DFT results

r²SCAN+U, at 300 K with vibrations predicts that A-site-ordered perovskite LaCu3Cr4O12 has a vibrationally corrected r²SCAN+U equilibrium volume at 300 K of 9.91 A^3/atom.